DFT results

WTiAg2O6 [R3], at a pressure of 6 GPa; PBEsol; unit-cell parameter a 5.143 angstrom; unit-cell edge length c 15.76 angstrom; density ρ 7.499 g cm⁻³; average distance from each atom to its closest neighbor 1.943 angstrom; average distance from the Ag site to its 6 nearest neighbors 2.384 angstrom
MoW3S4Se4 [Pmm2]; PBE+D3(BJ); unit-cell parameter a 3.213 angstrom; b-axis lattice constant 12.46 angstrom; unit-cell edge length c 5.565 angstrom; density ρ 8.137 g cm⁻³; average distance from each atom to its closest neighbor 2.469 angstrom; shortest center-to-vertex distance in the W coordination polyhedron 2.420 angstrom
ordered In0.5Ga0.5As [R-3m], (0001) in-plane biaxial strain of -0.8%; PBE; unit-cell parameter a 3.913 angstrom; unit-cell edge length c 19.50 angstrom; density ρ 6.440 g cm⁻³; average distance from each atom to its closest neighbor 2.742 angstrom; shortest center-to-vertex distance in the As coordination polyhedron 2.698 angstrom; distance from arsenic to the furthest atom in its first coordination sphere 2.874 angstrom
GeBi2I2 [R-3m], (0001) in-plane biaxial strain of -1.2%; PBE+D3(BJ); unit-cell parameter a 4.251 angstrom; unit-cell edge length c 31.67 angstrom; density ρ 7.484 g cm⁻³; average distance from each atom to its closest neighbor 3.045 angstrom; shortest center-to-vertex distance in the I coordination polyhedron 3.250 angstrom; distance from iodine to the furthest atom in its first coordination sphere 3.250 angstrom
ZnMn2O4 [Fddd]; PBE+U; unit-cell parameter a 8.179 angstrom; b-axis lattice constant 8.246 angstrom; unit-cell edge length c 9.383 angstrom
WCd2ZnN4 [Pc], (001) in-plane biaxial strain of -0.75%; r²SCAN; unit-cell parameter a 5.571 angstrom; b-axis lattice constant 5.840 angstrom; unit-cell edge length c 8.900 angstrom; density ρ 7.758 g cm⁻³; average distance from each atom to its closest neighbor 1.988 angstrom; shortest center-to-vertex distance in the W coordination polyhedron 1.864 angstrom
PdCo3 [Imm2], -3% strain applied along the [100] axis; PBEsol; unit-cell parameter a 2.491 angstrom; b-axis lattice constant 8.242 angstrom; unit-cell edge length c 4.444 angstrom; density ρ 10.31 g cm⁻³; average distance from each atom to its closest neighbor 2.478 angstrom; shortest center-to-vertex distance in the Pd coordination polyhedron 2.491 angstrom
ordered Zr0.5Ti0.5N [C2/m], R-3m configuration; r²SCAN; unit-cell parameter a 13.61 angstrom; b-axis lattice constant 3.132 angstrom; unit-cell edge length c 6.248 angstrom; density ρ 6.413 g cm⁻³; average distance from each atom to its closest neighbor 2.188 angstrom
MoNaO3 [R-3c], (0001) in-plane biaxial strain of +1%; PBEsol; unit-cell parameter a 5.496 angstrom; unit-cell edge length c 13.26 angstrom; density ρ 4.795 g cm⁻³; average distance from each atom to its closest neighbor 2.083 angstrom; shortest center-to-vertex distance in the Mo coordination polyhedron 1.935 angstrom; distance from molybdenum to the furthest atom in its first coordination sphere 1.935 angstrom
TiMoSe4 [P-6m2]; PBE+D3(BJ); unit-cell parameter a 3.355 angstrom; unit-cell edge length c 12.47 angstrom; density ρ 6.281 g cm⁻³; average distance from each atom to its closest neighbor 2.539 angstrom; shortest center-to-vertex distance in the Ti coordination polyhedron 2.537 angstrom; distance from titanium to the furthest atom in its first coordination sphere 2.537 angstrom
NbHfPb2O6 [P4/mmm], (110) in-plane biaxial strain of -1.2%; PBEsol; unit-cell parameter a 5.750 angstrom; unit-cell edge length c 4.027 angstrom; density ρ 9.752 g cm⁻³; average distance from each atom to its closest neighbor 2.171 angstrom; shortest center-to-vertex distance in the Hf coordination polyhedron 2.013 angstrom; distance from hafnium to the furthest atom in its first coordination sphere 2.084 angstrom
ordered Ge1.5Si1.5N4 [P-6], (0001) in-plane biaxial strain of -1.5%; PBEsol; unit-cell parameter a 7.745 angstrom; unit-cell edge length c 3.028 angstrom; density ρ 4.372 g cm⁻³; average distance from each atom to its closest neighbor 1.760 angstrom; shortest center-to-vertex distance in the Ge coordination polyhedron 1.824 angstrom; distance from germanium to the furthest atom in its first coordination sphere 1.851 angstrom